First-principles data

Task: estimate the LAK result for Au5Mn (space group Cmmm, orthorhombic).
Answer: electronic density of states near the Fermi level (within about 0.2 eV) 0.318 states/eV per atom, spin polarisation in the vicinity of the Fermi level -16.57 % and highest spin magnetic moment among all atomic sites 4.296 μ_B

Task: estimate the MVS result for Ru2Ni3Al3Si2 (space group Amm2) (+1% biaxial strain in the (001) plane).
Answer: electronic density of states near the Fermi level (within about 0.2 eV) 0.305 states/eV per atom

Task: estimate the vdW-DF-C09 result for AlMn3V2 (space group P4/mmm, tetragonal) (remark: doubtful).
Answer: electronic density of states near the Fermi level (within about 0.2 eV) 0.817 states/eV per atom, spin polarisation in the vicinity of the Fermi level -44.48 % and highest spin magnetic moment among all atomic sites 1.919 μ_B

Q: What does DFT (PBEsol) give for CaEuFe4Si4 (space group Cmmm, orthorhombic) (biaxial ε_∥ = -3%, (010) plane) (remark: doubtful: the average over energy may be far from the value at the Fermi level itself, and can even change the other way)?
A: The electronic density of states near the Fermi level (within about 0.2 eV) is 1.243 states/eV per atom.